Computed values

Zr2STe3 [P-3m1], lattice fixed to that of Mo2STe3
functional: r2SCAN
remark: doubtful
density of states N(E) averaged over approximately EF ± 0.4 eV: 0.841 states/eV per atom

MgGeN2 [P3m1], (0001) biaxial strain, ε = +1%
functional: PBEsol
volume: 12 A^3/atom

ZnTlScO4 [R3m]
functional: r2SCAN
directional harmonic mean hole mass ⟨1/mh*⟩⁻¹: 1.370 m_e

CTe3Se [Cm]
functional: LDA
density of states N(E) averaged over approximately EF ± 0.2 eV: 0.279 states/eV per atom

NiMnC2O6 [R-3]
functional: PBEsol
volume: 9 A^3/atom

Na3FeO4 [Pmn21]
functional: PBE
magnetic moment: 0.4 μ_B/atom

Si7C [Amm2], (001) biaxial strain, ε = -2.4%
functional: r2SCAN
density of states N(E) averaged over approximately EF ± 0.2 eV: 0.064 states/eV per atom
elastic strain energy: 13.69 meV/atom
mean biaxial stress (tension positive): -5.328 GPa

CrTiHfN3 (chromium titanium hafnium nitride) [I4mm], +2.25% shear, axes [110] and [001]
functional: r2SCAN
magnetic moment: 0.4 μ_B/atom